r2SCAN gives MnAl₂TiO₆ in R3 (+1% biaxial strain in (0001), no Poisson relaxation) (remark: not the ground state) a net spin moment of 0.50 μB/atom.
LDA predicts that Sc₅CoGa₄ in P4/mmm ((001) plane strained biaxially by -3%) has a net spin moment of 0.04 μB/atom.
SCAN0 predicts that FrMnP in P4/nmm has a net spin moment of 0.00 μB/atom.
HISS predicts that Sc₃Co₂Zn in P4/mmm has a net spin moment of 0.12 μB/atom.
r2SCAN predicts that TaNi7 in C2/m has a net spin moment of 0.26 μB/atom.
r2SCAN gives V2RhSbO6 in P1 a net spin moment of 0.00 μB/atom.
r2SCAN predicts that Nd2Co2Al in Immm (at 5 GPa) has a net spin moment of 1.26 μB/atom.
HSE06 gives Sr₂Fe₂OSe₂F₂ in I4/mmm (ferromagnetically ordered) a net spin moment of 0.89 μB/atom.
rVV10 gives C4H12CuN2O4 in P21/c (at 2 GPa) a net spin moment of 0.04 μB/atom.
Hartree-Fock predicts that LuCoGaO₄ in Cm (pressurized to 6 GPa) has a net spin moment of 0.00 μB/atom.
LDA predicts that Mn3CoPd2 in P4/mmm has a net spin moment of 2.19 μB/atom.
PBEsol predicts that RbErS₂ in R3̄m (under uniaxial strain of +2% in the [11̄00] direction, other dimensions fixed) has a net spin moment of 0.75 μB/atom.
optPBE-vdW gives Cr₂Ir₃Pt₃ in Fmmm a net spin moment of 0.50 μB/atom.
r2SCAN+rVV10 gives Zn₅Mn₂Sb in I4mm (remark: not the ground state) a net spin moment of 0.00 μB/atom.
PBEsol predicts that Nb2Fe3Co in R-3m has a net spin moment of 0.50 μB/atom.
WC gives VO in F4̄3m (remark: not the ground state) a net spin moment of 0.98 μB/atom.